First-principles data

Q: What does r2SCAN + Boltzmann transport with a constant mean free path give for HfWSi (space group Pnma) (r2SCAN structure, axes b < a < c) (remark: this method missed its lab check; the bands' parts of the mean Hall coefficient nearly cancel, so unequal scattering could change even its sign)?
A: The apparent carrier density from the size of the mean Hall coefficient at 295 K is 4.15 ×10²² cm⁻³ and the Hall mobility at 295 K per nm of mean free path is 0.725 cm²/(V s).

Q: What does LAK + Boltzmann transport with a constant mean free path give for LaPdSn (space group P-62m) (r2SCAN structure) (remark: the same calculation in r2SCAN missed its lab check; so anisotropic that a polycrystal's value can lie far from the mean)?
A: The apparent carrier density from the size of the mean Hall coefficient at 295 K is 0.557 ×10²² cm⁻³ and the Hall mobility at 295 K per nm of mean free path is 2.38 cm²/(V s).

Q: What does PBEsol + Boltzmann transport with a constant mean free path give for Sr3Au2 (space group R-3) (r2SCAN structure) (remark: the same calculation in r2SCAN missed its lab check; the mean Hall coefficient's sign depends on the scattering that is assumed)?
A: The apparent carrier density from the size of the mean Hall coefficient at 295 K is 1.33 ×10²² cm⁻³ and the Hall mobility at 295 K per nm of mean free path is 1.35 cm²/(V s).

Task: estimate the r2SCAN + Boltzmann transport with a constant mean free path result for LuRuB4 (space group Pbam) (r2SCAN structure, axes c < a < b) (remark: this method missed its lab check).
Answer: apparent carrier density from the size of the mean Hall coefficient at 295 K 1.03 ×10²² cm⁻³ and Hall mobility at 295 K per nm of mean free path 2.06 cm²/(V s)

Q: What does PBEsol + Boltzmann transport with a constant mean free path give for tantalum tetratelluride (TaTe$_4$) (space group P4/mcc) (r²SCAN geometry) (remark: the same calculation in r2SCAN missed its lab check; without dispersion, so weakly bound layers or chains may lie too far apart; so anisotropic that a polycrystal's value can lie far from the mean)?
A: The apparent carrier density from the size of the mean Hall coefficient at 295 K is 0.444 ×10²² cm⁻³ and the Hall mobility at 295 K per nm of mean free path is 3.33 cm²/(V s).

Task: estimate the r2SCAN+SOC + Boltzmann transport with a constant mean free path result for BaAu$_2$Sn$_2$ (space group P4/nmm) (r²SCAN geometry) (remark: the same calculation in r2SCAN missed its lab check; so anisotropic that a polycrystal's value can lie far from the mean).
Answer: apparent carrier density from the size of the mean Hall coefficient at 295 K 2.49 ×10²² cm⁻³ and Hall mobility at 295 K per nm of mean free path 1.50 cm²/(V s)

Q: What does r2SCAN+SOC + Boltzmann transport with a constant mean free path give for ScAuGe (space group P6$_3$mc) (r²SCAN geometry) (remark: the same calculation in r2SCAN missed its lab check; its Fermi surface is small, so slight doping could change this greatly)?
A: The apparent carrier density from the size of the mean Hall coefficient at 295 K is 0.172 ×10²² cm⁻³ and the Hall mobility at 295 K per nm of mean free path is 2.31 cm²/(V s).

Q: What does HSE06 + Boltzmann transport with a constant mean free path give for KCu$_4$As$_2$ (space group R$\bar{3}$m) (r²SCAN geometry) (remark: the same calculation in r2SCAN missed its lab check; the mean Hall coefficient's sign depends on the scattering that is assumed; so anisotropic that a polycrystal's value can lie far from the mean; numerically unsure, as it hardly conducts in one direction)?
A: The apparent carrier density from the size of the mean Hall coefficient at 295 K is 0.607 ×10²² cm⁻³.

Task: estimate the r2SCAN+SOC + Boltzmann transport with a constant mean free path result for LiCaPb (space group P-6m2) (r2SCAN structure) (remark: the same calculation in r2SCAN missed its lab check).
Answer: apparent carrier density from the size of the mean Hall coefficient at 295 K 0.514 ×10²² cm⁻³ and Hall mobility at 295 K per nm of mean free path 2.89 cm²/(V s)

Task: estimate the r2SCAN+SOC + Boltzmann transport with a constant mean free path result for Nb3Au2 (space group I4/mmm) (r2SCAN structure) (remark: the same calculation in r2SCAN missed its lab check).
Answer: apparent carrier density from the size of the mean Hall coefficient at 295 K 4.85 ×10²² cm⁻³ and Hall mobility at 295 K per nm of mean free path 1.03 cm²/(V s)

Q: What does LAK + Boltzmann transport with a constant mean free path give for Pd$_5$ZnSe (space group P4/mmm) (r²SCAN geometry) (remark: the same calculation in r2SCAN missed its lab check)?
A: The apparent carrier density from the size of the mean Hall coefficient at 295 K is 1.27 ×10²² cm⁻³ and the Hall mobility at 295 K per nm of mean free path is 1.96 cm²/(V s).

Q: What does r2SCAN + Boltzmann transport with a constant mean free path give for SrAu$_3$In$_3$ (space group Pmmn) (r2SCAN-relaxed structure, a < b < c) (remark: this method missed its lab check)?
A: The apparent carrier density from the size of the mean Hall coefficient at 295 K is 4.01 ×10²² cm⁻³ and the Hall mobility at 295 K per nm of mean free path is 0.863 cm²/(V s).

Task: estimate the PBEsol + Boltzmann transport with a constant mean free path result for MgNi$_2$Sn (space group Fm$\bar{3}$m) (r²SCAN geometry) (remark: the same calculation in r2SCAN missed its lab check).
Answer: apparent carrier density from the size of the mean Hall coefficient at 295 K 10.3 ×10²² cm⁻³ and Hall mobility at 295 K per nm of mean free path 0.743 cm²/(V s)

Task: estimate the LAK + Boltzmann transport with a constant mean free path result for LaIrGe (space group I4$_1$md) (r²SCAN geometry) (remark: the same calculation in r2SCAN missed its lab check).
Answer: apparent carrier density from the size of the mean Hall coefficient at 295 K 2.01 ×10²² cm⁻³ and Hall mobility at 295 K per nm of mean free path 0.878 cm²/(V s)

Q: What does LAK + Boltzmann transport with a constant mean free path give for Li$_2$Ta$_3$N$_5$ (space group C2/m) (structure optimized with r2SCAN, axes chosen so that a > c > b) (remark: the same calculation in r2SCAN missed its lab check; so anisotropic that a polycrystal's value can lie far from the mean)?
A: The apparent carrier density from the size of the mean Hall coefficient at 295 K is 1.27 ×10²² cm⁻³ and the Hall mobility at 295 K per nm of mean free path is 2.17 cm²/(V s).

Task: estimate the r2SCAN+SOC + Boltzmann transport with a constant mean free path result for CaPtIn$_2$ (space group Cmcm) (DFT-r2SCAN optimised structure, a$_0$ < c$_0$ < b$_0$) (remark: the same calculation in r2SCAN missed its lab check).
Answer: apparent carrier density from the size of the mean Hall coefficient at 295 K 22.1 ×10²² cm⁻³ and Hall mobility at 295 K per nm of mean free path 0.168 cm²/(V s)

Q: What does r2SCAN + Boltzmann transport with a constant mean free path give for HfRhGe (space group Pnma) (after r2SCAN structural relaxation, unit cell with b < a < c) (remark: this method missed its lab check; the bands' parts of the mean Hall coefficient nearly cancel, so unequal scattering could change even its sign)?
A: The apparent carrier density from the size of the mean Hall coefficient at 295 K is 7.88 ×10²² cm⁻³ and the Hall mobility at 295 K per nm of mean free path is 0.479 cm²/(V s).

Q: What does PBEsol + Boltzmann transport with a constant mean free path give for Ca7Ni4Sn13 (space group P4/m) (r2SCAN structure) (remark: the same calculation in r2SCAN missed its lab check; so anisotropic that a polycrystal's value can lie far from the mean)?
A: The apparent carrier density from the size of the mean Hall coefficient at 295 K is 0.926 ×10²² cm⁻³ and the Hall mobility at 295 K per nm of mean free path is 2.56 cm²/(V s).

Task: estimate the HSE06 + Boltzmann transport with a constant mean free path result for YNiC$_2$ (space group Amm2) (r2SCAN-relaxed structure, a < b < c) (remark: the same calculation in r2SCAN missed its lab check; the lattice has imaginary phonons at 295 K in one or more functionals; so anisotropic that a polycrystal's value can lie far from the mean).
Answer: apparent carrier density from the size of the mean Hall coefficient at 295 K 0.663 ×10²² cm⁻³ and Hall mobility at 295 K per nm of mean free path 4.33 cm²/(V s)

Q: What does PBEsol + Boltzmann transport with a constant mean free path give for RbCu$_4$S$_3$ (space group P4/mmm) (r²SCAN geometry) (remark: the same calculation in r2SCAN missed its lab check; so anisotropic that a polycrystal's value can lie far from the mean)?
A: The apparent carrier density from the size of the mean Hall coefficient at 295 K is 0.612 ×10²² cm⁻³ and the Hall mobility at 295 K per nm of mean free path is 3.40 cm²/(V s).

Task: estimate the HSE06 + Boltzmann transport with a constant mean free path result for LaPdO3 (space group Pnma) (r2SCAN structure, axes c < a < b) (remark: the same calculation in r2SCAN missed its lab check; the mean Hall coefficient's sign depends on the scattering that is assumed; so anisotropic that a polycrystal's value can lie far from the mean).
Answer: apparent carrier density from the size of the mean Hall coefficient at 295 K 3.42 ×10²² cm⁻³ and Hall mobility at 295 K per nm of mean free path 0.946 cm²/(V s)

Task: estimate the r2SCAN + Boltzmann transport with a constant mean free path result for anti-CdI2-type tantalum hemicarbide (r²SCAN geometry) (remark: this method missed its lab check).
Answer: apparent carrier density from the size of the mean Hall coefficient at 295 K 0.461 ×10²² cm⁻³ and Hall mobility at 295 K per nm of mean free path 6.16 cm²/(V s)

Q: What does PBEsol + Boltzmann transport with a constant mean free path give for Ni$_2$Ta$_9$S$_6$ (space group P$\bar{6}$2m) (r²SCAN geometry) (remark: the same calculation in r2SCAN missed its lab check; so anisotropic that a polycrystal's value can lie far from the mean)?
A: The apparent carrier density from the size of the mean Hall coefficient at 295 K is 1.13 ×10²² cm⁻³ and the Hall mobility at 295 K per nm of mean free path is 1.09 cm²/(V s).

Task: estimate the HSE06 + Boltzmann transport with a constant mean free path result for Mg$_2$Rh$_5$GeB$_2$ (space group P4/mbm) (r²SCAN geometry) (remark: the same calculation in r2SCAN missed its lab check).
Answer: apparent carrier density from the size of the mean Hall coefficient at 295 K 0.510 ×10²² cm⁻³ and Hall mobility at 295 K per nm of mean free path 4.15 cm²/(V s)

Task: estimate the HSE06 + Boltzmann transport with a constant mean free path result for Li$_2$AgSn (space group Fm$\bar{3}$m) (r²SCAN geometry) (remark: the same calculation in r2SCAN missed its lab check; the lattice has imaginary phonons at 295 K in one or more functionals).
Answer: apparent carrier density from the size of the mean Hall coefficient at 295 K 7.45 ×10²² cm⁻³ and Hall mobility at 295 K per nm of mean free path 0.779 cm²/(V s)

Task: estimate the PBEsol + Boltzmann transport with a constant mean free path result for D023-ZrGa$_3$ (r²SCAN geometry) (remark: the same calculation in r2SCAN missed its lab check; so anisotropic that a polycrystal's value can lie far from the mean).
Answer: apparent carrier density from the size of the mean Hall coefficient at 295 K 3.96 ×10²² cm⁻³ and Hall mobility at 295 K per nm of mean free path 0.878 cm²/(V s)

Q: What does HSE06 + Boltzmann transport with a constant mean free path give for Y$_2$ReC$_2$ (space group Pnma) (after r2SCAN structural relaxation, unit cell with b < a < c) (remark: the same calculation in r2SCAN missed its lab check; the mean Hall coefficient's sign depends on the scattering that is assumed)?
A: The apparent carrier density from the size of the mean Hall coefficient at 295 K is 2.34 ×10²² cm⁻³ and the Hall mobility at 295 K per nm of mean free path is 0.991 cm²/(V s).

Q: What does PBEsol + Boltzmann transport with a constant mean free path give for AlB2-type tantalum diboride (r²SCAN geometry) (remark: the same calculation in r2SCAN missed its lab check)?
A: The apparent carrier density from the size of the mean Hall coefficient at 295 K is 5.46 ×10²² cm⁻³ and the Hall mobility at 295 K per nm of mean free path is 1.98 cm²/(V s).

Q: What does HSE06 + Boltzmann transport with a constant mean free path give for TaRuB (space group Pmma) (structure optimized with r2SCAN, axes chosen so that a > c > b) (remark: the same calculation in r2SCAN missed its lab check; so anisotropic that a polycrystal's value can lie far from the mean)?
A: The apparent carrier density from the size of the mean Hall coefficient at 295 K is 2.33 ×10²² cm⁻³ and the Hall mobility at 295 K per nm of mean free path is 1.68 cm²/(V s).

Q: What does r2SCAN + Boltzmann transport with a constant mean free path give for Sc4NCl6 (space group Pbam) (r2SCAN structure, axes c < a < b) (remark: this method missed its lab check; so anisotropic that a polycrystal's value can lie far from the mean; numerically unsure, as it hardly conducts in one direction)?
A: The apparent carrier density from the size of the mean Hall coefficient at 295 K is 0.315 ×10²² cm⁻³.

Q: What does r2SCAN + Boltzmann transport with a constant mean free path give for Mo$_3$S$_3$Br (space group R$\bar{3}$) (r²SCAN geometry) (remark: this method missed its lab check; the bands' parts of the mean Hall coefficient nearly cancel, so unequal scattering could change even its sign)?
A: The apparent carrier density from the size of the mean Hall coefficient at 295 K is 4.42 ×10²² cm⁻³ and the Hall mobility at 295 K per nm of mean free path is 0.379 cm²/(V s).

Q: What does r2SCAN + Boltzmann transport with a constant mean free path give for orthorhombic Pd$_2$Sn (after r2SCAN structural relaxation, unit cell with b < a < c) (remark: this method missed its lab check)?
A: The apparent carrier density from the size of the mean Hall coefficient at 295 K is 5.74 ×10²² cm⁻³ and the Hall mobility at 295 K per nm of mean free path is 0.770 cm²/(V s).